First-principles data

| Compound | Symmetry | Case | Method | Mean outward shift of the defect site's first shell of neighbours [Å] | Largest shift of a host atom [Å] |
|---|---|---|---|---|---|
| Mg4TeSe3 | R3m | neutral Se vacancy (site 1 of 3), under -3% of biaxial strain in the (0001) plane (on the ordered crystal's own axes), 32-atom cell | PBE | -0.239 | 0.419 |
| Pt₅Ru₃ | #12 | neutral Ru vacancy defect (VRu) (next to 4 Pt and 8 Ru), 24-atom simulation cell | PBEsol | -0.022 | 0.097 |